Calculated properties

1. diamond cubic Si (Fd-3m), Pt on Si's site next to S on Si's site, charge 0, spin 1, about C3v symmetry: DD-PBE0 on HSE06 geometries (remark: the ground state is unsure; sensitive to the k-mesh) spin population summed over all Pt atoms 0.44 electrons, spin population summed over all S atoms 0.05 electrons, spin population summed over all Si atoms 1.51 electrons